Computed values

- chd adsorbed on Mo(110) precovered with 8.0 Cl per nm², 1.12 nm² cell, chd: 1,3-cyclohexadiene: RPBE//rev-vdW-DF2 (remark: the same calculation in rev-vdW-DF2 missed its lab check on clean surfaces) adsorption energy (negative if bound) 0.23 eV
- ordered Mg0.75Cd0.25Te (P-43m), iridium atom occupying a magnesium lattice site, chemically ordered alloy: r²SCAN+rVV10 with HSE06 band edges zero phonon line (electron capture at charge +1) 1.88 eV, relaxation energy (electron capture at charge +1) 0.30 eV, mean phonon energy (electron capture at charge +1) 19 meV, lower bound on the Huang Rhys factor (electron capture at charge +1) 16.1, classical barrier to nonradiative capture (electron capture at charge +1) 2.07 eV, emission width at 300 K (electron capture at charge +1) 0.30 eV